Calculated properties

1. unimolecular decomposition of the isolated RuO(OH) cation to RuO + OH⁺: ωB97M-V//ωB97X-D3(BJ) (remark: not checked against measurements) energy change on dissociation at 0 K 8.46 eV
2. gas-phase dissociation ZnMe(OMe)⁺ → ZnMe⁺ + OCH3: ωB97M-V//ωB97X-D3(BJ) (remark: not checked against measurements) energy change on dissociation at 0 K 1.87 eV
3. (Ca, Ta)-codoped w-GaN with Ca on 33.3% and Ta on 16.7% of cation sites, zero external stress, random alloy modelled by one Ga$_{24}$Ca$_{16}$Ta$_{8}$N$_{48}$ SQS, no domain walls: DFT-LDA (remark: not checked against measurements; functionals disagree widely) piezoelectric coefficient e$_{33}$ 1.85 C/m2
4. Mo(110) (clean surface), reaction Mo(PhEt)2 → C16H19Mo* + H* (by C-H scission; Mo(PhEt)2 = bis(ethylbenzene)molybdenum) at a full inhibitor layer of ethanol (bound by EtOH → C2H5O* + ½ H2; 5.9 per nm²), 1.54 nm² periodic slab model: rev-vdW-DF2//r2SCAN+rVV10 (remark: not checked against measurements; an unconfirmed saddle) apparent barrier (transition state vs. separated reactants) 0.92 eV, transition-state energy relative to the adsorbed state 1.35 eV, shift of the transition-state energy by the inhibitor, inhibited less uninhibited surface, each at its best site 4.01 eV
5. a-In–Ga–Zn–O with cation ratio In:Ga:Zn = 5:1:3, Zn atom (neighbours O at 1.87, 1.94 and 2.02 Å; nearest metal Ga at 2.63 Å; 1.96 Å from the defect) at an O vacancy (charge +1; the missing O was bonded to 2 In, 1 Ga and 1 Zn; nearest metals Ga at 1.8 Å, Zn at 2.0 Å, In at 2.5 Å, In at 3.0 Å and Ga at 3.5 Å): r2SCAN meta-GGA (remark: not checked against measurements; a learned potential made the glass; the isotropic part lacks core polarization; this form is never the stable one in HSE06) a$_{iso}$(⁶⁷Zn) 122 MHz, principal ⁶⁷Zn hyperfine coupling constant of smallest magnitude 108 MHz, ⁶⁷Zn HFC tensor principal value of intermediate magnitude 114 MHz, largest-magnitude principal component of the zinc-67 hyperfine interaction 145 MHz
6. rutile TiO$_{2}$ with 2 Al_Ti and 1 V_O per 16-f.u. cell, lowest arrangement found, (110) film at -1% biaxial strain, space group Fmm2, the ideal rutile cell's axes a ≤ b: DFT-LDA (remark: not checked against measurements; the rutile cell can't hold a distortion that may lower it; functionals disagree on how polar it is; for one orientation of the dopants; undoped rutile TiO2 comes out much too soft; includes local shifts around the defects) average polar displacement of Ti along a 0.028 Å, mean polar off-centring of titanium along the b axis 0.028 Å, site-averaged Ti polar displacement δ$_{c}$ 0.000 Å
7. hexagonal close-packed Zr, at the r2SCAN equilibrium geometry: r2SCAN + Boltzmann transport with a constant mean free path (remark: this method missed its lab check) single-band carrier concentration at 295 K from the absolute value of the mean R$_{H}$ 3.83 ×10²² cm⁻³, ratio of Hall mobility to mean free path (in nm) at 295 K 1.14 cm²/Vs
8. monoclinic HfO2 in P21/c, vacancy of Hf, charge -3, spin 1/2, about C1 symmetry, nucleus: Hf with 7 O at 1.95 to 2.28 Å, 4.65 Å from the atom with the most spin: HSE06 hybrid DFT (remark: this charge is never the stable one; the isotropic part lacks core polarization) principal component of A(¹⁷⁷Hf) with the smallest absolute value 1.30 MHz, ¹⁷⁷Hf principal hyperfine coupling constant (middle by magnitude) 1.32 MHz, ¹⁷⁷Hf HFC principal value A$_{ii}$ (greatest in magnitude) 2.08 MHz
9. beta-Si$_{3}$N$_{4}$ (0001) with 6.0 OH and 6.0 NH groups per nm², butanethiol adsorbed, 1.50 nm² periodic slab model: r2SCAN+rVV10 (remark: not checked against measurements; the slab has a lower form) adsorption energy for molecular (undissociated) adsorption, negative if favourable -0.62 eV
10. hydroxylated α-Al2O3(0001), with 15.3 bridging OH per nm², ordered monolayer of the aminosilane C16H21NSi (O-H* + R-SiMe2(NMe2) → O-SiMe2R* + HNMe2, R = biphenyl-4-yl), 2.56 molecules per nm², 2 per cell: optB88-vdW on rev-vdW-DF2 geometries (remark: not checked against measurements) energy change per molecule on reaction of the gas with the uncoated surface (negative if energy is released) -1.04 eV
11. transition state for gas-phase oxidative addition of H$_{2}$ to Ni(CO)$_{3}$ to give NiH$_{2}$(CO)$_{3}$, spin multiplicity 1, reaction step 2/2: ωB97X-D3(BJ) absolute frequency of the imaginary mode 591 cm-1, carbon–hydrogen interatomic distance for the additional bond joining the reactants 2.01 Å, bond order (Mayer) of the additional C···H bonding interaction between the reactants 0.12, sum of Hirshfeld charges on the atoms of the first reactant 0.12 e
12. N_O in low-density a-InGaZnO$_{4}$ (5.24 g/cm³), 3-fold O site, pre-defect distances 1.81/1.86 Å to Ga and 2.00 Å to Zn: HSE06 (relaxed in HSE06) (remark: a learned potential made the glass; not checked against measurements, and a related check on crystals missed; one site in one model) reaction energy ΔE for V_O (charge 0) + ½N$_{2}$ → filled site (charge -1) with E$_{F}$ at the conduction band minimum (negative if favourable) 0.98 eV, reaction energy ΔE for V_O (charge +2) + ½N$_{2}$ → filled site (charge -1) with E$_{F}$ at the conduction band minimum (negative if favourable) -0.32 eV
13. a-GaZnO (Ga:Zn = 1:5), Zn atom (neighbours O at 1.92, 1.96, 1.97 and 2.06 Å; nearest metal Zn at 2.77 Å; 4.67 Å from the defect) at an O vacancy (charge +1; the missing O was bonded to 4 Zn; nearest metals Zn at 1.8 Å, Zn at 2.0 Å, Zn at 2.2 Å, Zn at 2.7 Å and Zn at 3.6 Å): r2SCAN meta-GGA (remark: not checked against measurements; a learned potential made the glass; the isotropic part lacks core polarization; this form is never the stable one in HSE06) a$_{iso}$(⁶⁷Zn) 8.9 MHz, principal ⁶⁷Zn hyperfine coupling constant of smallest magnitude 8.4 MHz, ⁶⁷Zn HFC tensor principal value of intermediate magnitude 8.4 MHz, largest-magnitude principal component of the zinc-67 hyperfine interaction 9.8 MHz
14. reaction of Ta(CH$_{3}$)$_{3}$Cl$_{2}$ with Si$_{2}$H$_{6}$ to form Ta(SiH$_{3}$)(CH$_{3}$)$_{3}$Cl and SiH$_{3}$Cl in the gas phase: ωB97X-D3(BJ) R_Ta–Cl (reacting bond in reactant 1) 2.33 Å, Mayer bond order (MBO) of the reactive Ta–Cl bond in the first reactant 1.11, atomic charge of Ta in the first reactant from Hirshfeld population analysis 0.68 e, bond length r(Si–Si) for the reacting bond of reactant 2 2.33 Å, Mayer bond index of the reacting Si–Si bond of the second reactant 0.95, q(Si) (Hirshfeld, reacting atom of reactant 2) 0.2 e
15. rock salt GaN with Be on 12.5% of the cation sites and compensating vacancies on 4.17% of the N sites, stress-free, one quasi-random Ga42Be6N46 cell: r2SCAN+rVV10 cell volume normalised by the number of cation sites 18.75 Å^3
16. porous organosilicate glass (SiCOH) with two methyl groups to three Si (modelled as Si27C18O45H54), one triplet O2 molecule, at one cell's lowest site, centred 2.64 Å from the nearest atom of the undisturbed glass, closest contact O to H 2.70 Å, at rest: r2SCAN+rVV10 (remark: the glass is a bond-switching model; the search can miss sites where the gas takes an electron or reacts) highest harmonic vibrational wavenumber of the guest in the rigid glass 1630 cm-1, 2nd highest harmonic frequency of the guest (host atoms fixed) 100 cm-1, 3rd highest harmonic vibrational wavenumber of the guest in the rigid glass 80 cm-1, 4th highest harmonic frequency of the guest (host atoms fixed) 70 cm-1, 5th highest harmonic frequency of the guest (host atoms fixed) 40 cm-1, 6th highest harmonic frequency of the guest (host atoms fixed) 40 cm-1